First-principles data

monoclinic BaO$_6$ in C2/c by DFT (PBEsol) (remark: has imaginary modes; without LO-TO splitting) → ω$_{max}$(Γ) 1365 1/cm
LaAg5Te4 in Immm by r2SCAN+rVV10 (remark: has imaginary modes; without LO-TO splitting) → ω$_{max}$(Γ) 143 1/cm
Lu3RuO7 in Amm2 by r2SCAN meta-GGA (remark: without LO-TO splitting) → ω$_{max}$(Γ) 839 1/cm
tetragonal aluminum arsenate in I-4 by r2SCAN meta-GGA (remark: without LO-TO splitting) → ω$_{max}$(Γ) 980 1/cm
triclinic C$_2$H$_4$CuN$_8$O$_2$ in P-1 by r2SCAN+rVV10 (remark: without LO-TO splitting) → ω$_{max}$(Γ) 3326 1/cm
tetragonal NbSmNaKO$_5$ in P4/nmm by r2SCAN meta-GGA (remark: without LO-TO splitting) → ω$_{max}$(Γ) 806 1/cm
tetragonal La$_3$Si$_6$N$_{11}$ in P4bm by r2SCAN meta-GGA (remark: without LO-TO splitting) → ω$_{max}$(Γ) 1144 1/cm
rhombohedral ordered GeTe$_{0.75}$Se$_{0.25}$ in R3m by r2SCAN+rVV10 (remark: without LO-TO splitting) → ω$_{max}$(Γ) 176 1/cm
orthorhombic ErSeI in Pmmn by r2SCAN+rVV10 (remark: without LO-TO splitting) → ω$_{max}$(Γ) 198 1/cm
orthorhombic titanium trisulfide in Cmcm by r2SCAN+rVV10 (remark: without LO-TO splitting) → ω$_{max}$(Γ) 569 1/cm [observed: TiS3 (type B, P21/m): highest zone-centre phonon = 559 cm⁻¹ (Ag diatomic stretching mode, Raman scattering)]
MgZn2TeO6 in C2/c by r2SCAN meta-GGA (remark: without LO-TO splitting) → ω$_{max}$(Γ) 748 1/cm
triclinic FeLa$_2$GeO$_6$ in P-1 by r2SCAN+U (remark: without LO-TO splitting) → ω$_{max}$(Γ) 701 1/cm
AgSc5S8 in F-43m by r2SCAN meta-GGA (remark: without LO-TO splitting) → ω$_{max}$(Γ) 374 1/cm
monoclinic ordered CuAlSe$_{1.5}$S$_{0.5}$ in C2 by r2SCAN meta-GGA (remark: without LO-TO splitting) → ω$_{max}$(Γ) 412 1/cm
rhombohedral ordered Sr$_{0.5}$Ca$_{0.5}$Y$_2$S$_4$ in R3m by r2SCAN+rVV10 (remark: without LO-TO splitting) → ω$_{max}$(Γ) 341 1/cm
monoclinic IrCuSr$_3$O$_6$ in C2/c by r2SCAN meta-GGA (remark: without LO-TO splitting) → ω$_{max}$(Γ) 630 1/cm